DFT results

1. ZnCo3F8 [C222]: DFT-HSE06 theoretical energy band gap 4.9 eV
2. Cs2Pr2ThTe6 [C2/m]: DFT-HSE06 (remark: 4f levels left out) theoretical energy band gap 2.0 eV
3. RbLiY2O4 [Cmcm]: DFT-HSE06 theoretical energy band gap 5.2 eV
4. CaIn2As2O7 [R32]: DFT-HSE06 theoretical energy band gap 4.2 eV